## V₄Mn₃Ir (space group Pmmm)
DFT (r2SCAN) results
electronic DOS at the Fermi energy: 0.65 per eV per atom